r2SCAN gives Mg3ZnTe2Se2 [Cmmm] a lattice constant a of 8.014 Å, a lattice constant c of 3.980 Å, a density of 4.957 g/cm³, a mean distance to the nearest neighbour of 2.755 Å, a mean distance from Te to its 6 nearest neighbours of 2.850 Å and a mean distance from Se to its 6 nearest neighbours of 2.851 Å. optB88-vdW gives the (10-10) surface plane of LiSbTe2 [P-3m1] (14.8 Å thick layer) a surface energy of 0.39 J/m². PBEsol predicts that a (001) film of HfC (about 9 Å thick, with Ta for the outermost Hf) has a density of states within about 0.2 eV of the Fermi level of 0.188 states/eV per atom. PBE+D3(BJ) gives InSbTe3 [R3m] a volume of 30.8 Å³ per atom. LDA predicts that a nanosheet of ZrSSe [P3m1] (4L) (remark: doubtful) has an ionization potential of 5.99 eV. PET-OMat-S (machine-learned potential) predicts that substitutional Fe on the Co site in HfCo2 [Fd-3m] (substituted fraction x = 1/16) has a substitution energy of 0.07 eV. PBEsol predicts that the (010) surface plane of TiMoSi2 [P-6m2] (8.8 Å thick layer) has a work function of 3.74 eV. r2SCAN gives the (111) surface plane of Cs2PtI6 [Fm-3m] (6.5 Å thick layer) an ionization potential of 5.71 eV. PBE+D3 predicts that a neutral vacant Mg site (site 1 of 2) in Mg2ZnO3 [P-3m1] (calculated in a cell of 48 atoms) (remark: doubtful: the moment doesn't fit the electron count, so bands are partly filled on this k-mesh) has a net spin moment of the cell of 0.611 μB and a largest spin moment on one atom of 0.169 μB. PET-OMat-S (machine-learned potential) predicts that HfTiGe2Si2 [F222] (remark: without LO-TO splitting) has a highest zone-center phonon frequency of 354 cm⁻¹. PET-MAD-S 1.6+D3(BJ) (machine-learned potential) gives HfZrBr4Cl4 [P2] a shear modulus (Hill average) of 7.37 GPa, a Young's modulus (Hill average) of 18.34 GPa, a highest zone-centre vibration of the computed cell of 370.3 cm⁻¹, an energy of mixing from HfZrCl8 and HfZrBr8 in the P2 structure of -1.529 meV/atom and a Poisson's ratio (Hill average) of 0.244. PBE gives the (100) surface plane of TiPtGe2 [Pmn2_1] (3.7 Å thick layer) an electron affinity of 4.16 eV. PBEsol gives O substituting for N (next to 2 Nb and 4 Ti) in Ti4NbN5 [C2/m] (1 in 15) a lattice constant a of 9.980 Å, a lattice constant b of 2.995 Å, a lattice constant c of 7.371 Å, a mean distance from the doped site to its 6 nearest neighbours of 2.225 Å and a change in volume per atom of 0.308 %. r2SCAN gives SnPb3Si4C5Ge3 [Pm] a density of 6.514 g/cm³, a mean distance to the nearest neighbour of 2.086 Å, a lattice constant a of 6.639 Å, a lattice constant b of 3.472 Å, a lattice constant c of 12.50 Å and a β of the conventional cell of 91.12 °. LDA predicts that Zn substituting for Co (next to 6 Co, 1 Ge and 6 Si) in Co4GeSi3 [R3] (1 in 16) (remark: doubtful) has a net spin moment of the cell of 0.000 μB and a largest spin moment on one atom of 0.000 μB. r2SCAN gives substitutional Zn on the Mn site (site 1 of 2) in SrMn2O4 [C2/c] (substituted fraction x = 1/8) (remark: doubtful: it includes the strain energy of another functional's geometry) a substitution energy of 3.10 eV. PBE predicts that HfZr2Ti5N4 [Amm2] (remark: doubtful: it includes the strain energy of another functional's geometry) has a formation energy of -1.27 eV per atom. PBE+D3(BJ) predicts that a neutral Sb vacancy in Sb2S3 [R-3m] (under +1.5% of biaxial strain in the (0001) plane, 35-atom cell) has a mean outward shift of the defect site's first shell of neighbours of 0.096 Å and a largest shift of a host atom of 0.184 Å. LDA gives Sb substituting for Ge (site 5 of 5) in GeC [Cm] (1 in 15) (remark: doubtful: it includes the strain energy of another functional's geometry) a substitution energy of 3.78 eV. PET-OMat-S (machine-learned potential) gives K2MgCrF6 [I4/mmm] a volume of 14.4 Å³ per atom. PBEsol gives substitutional O on the C site in Si2CGe [Pmm2] (substituted fraction x = 1/8) a density of states within about 0.4 eV of the Fermi level of 0.117 states/eV per atom. HSE06@PBE predicts that a neutral Sn interstitial in Sn3Ge2SiN8 [Pm] (28-atom cell) has a calculated widest gap near the Fermi level of 1.481 eV and a calculated gap between filled and empty levels of 0.452 eV. PET-OMAD-S+D3(BJ) (machine-learned potential) gives In3GaTeSe3 [Cm] a shear modulus (Hill average) of 17.42 GPa and a Young's modulus (Hill average) of 44.60 GPa. r2SCAN predicts that a neutral vacant Mg site in Mg3ZnO4 [Pm-3m] (calculated in a cell of 32 atoms) (remark: doubtful: the moment doesn't fit the electron count, so bands are partly filled on this k-mesh) has a net spin moment of the cell of 1.338 μB and a largest spin moment on one atom of 0.096 μB. PBEsol gives CdZrO3 [R3c] a calculated widest gap near the Fermi level of 2.567 eV and a calculated gap between filled and empty levels of 2.567 eV. r2SCAN predicts that In substituting for Sn in SnPtTe4 [P2/m] (1 in 4) has a density of states within about 0.4 eV of the Fermi level of 0.341 states/eV per atom. PBEsol gives the (10-11) surface of Ni3Au2 [R-3m] (9.4 Å film) a net magnetic moment of 0.33 μB per atom. TPSS gives cubic LaAlO3 a mean electron effective mass of 0.50 electron masses. LDA gives the (001) surface of CrSi [P213] (9.1 Å film) (remark: doubtful) a surface energy of 2.56 J/m². optB88-vdW gives a neutral vacant Ge site in La4InSnGe4 [P4/m] (calculated in a cell of 30 atoms) a density of states within about 0.4 eV of the Fermi level of 0.485 states/eV per atom. PBE predicts that PbHg2Sn2S5 [I4/mmm] has a density of states within about 0.4 eV of the Fermi level of 0.170 states/eV per atom. PBEsol predicts that the (010) surface of Al4P3As [Cm] (3.9 Å film) has an electron affinity of 3.85 eV.